Calculated properties

Crystal  Case  Functional  Remark  ¹⁹⁹Hg isotropic hyperfine parameter a [MHz]  Anisotropic ¹⁹⁹Hg hyperfine constant b (A∥ = a + 2b) [MHz]
monoclinic Ga2O3  Hg(Ga), charge 0, spin 1/2, on the Ga site with 6 O at a mean 2.00 Å, about C1 symmetry, nucleus: Hg with 6 O at 2.10 to 2.40 Å, part of the defect and with the most spin  PBEsol on HSE06 geometries  the isotropic part lacks core polarization  -761  -148